Calculated properties

At the DD-RSH-CAM with spin-orbit coupling level, rhombohedral LuSn2NbO6 (#146) shows a calculated difference between the lowest direct and fundamental band gaps (E_dir − Eg) in DD-RSH-CAM of 0.68 eV.
According to DFT (r2SCAN), hexagonal ZrCu2Zn3 (#191) has a cell volume per atom of 14.5 Å³/atom.
According to DFT (r2SCAN), orthorhombic Ir6ZnGa5 (#71) has a theoretical density of 15.78 g/cm^3, a decomposition energy ΔEd (compound minus competing phases) of -4 meV per atom, a cohesive energy Ec of 5.32 eV atom⁻¹ and a D(EF) of 0.15 per eV per atom.
At the DFT (r2SCAN) level, neutral Vac_O in rhombohedral KAg3GaTa3O12 (#148) shows a change in total cell magnetization due to one vacancy of -2.03 μB.
At the DFT (r2SCAN) level, orthorhombic Mn8Ru6Si4Bi5 (#65) shows a theoretical density of 9.08 g/cm^3, a decomposition energy ΔEd (compound minus competing phases) of 272 meV per atom, a cohesive energy Ec of 4.16 eV atom⁻¹ and a D(EF) of 0.51 per eV per atom.
At the DFT (r2SCAN) level, neutral Vac_Ga in orthorhombic MoGaB (#63) shows a change in total cell magnetization due to one vacancy of 0.00 μB.
According to DFT (r2SCAN), Ta12S7 (P2/c) has a theoretical density of 11.58 g/cm^3, a decomposition energy ΔEd (compound minus competing phases) of 27 meV per atom, a cohesive energy Ec of 6.90 eV atom⁻¹ and a D(EF) of 0.15 per eV per atom.
At the DFT (r2SCAN) level, rhombohedral Ni17O16 (#160) shows a cell volume per atom of 9.3 Å³/atom.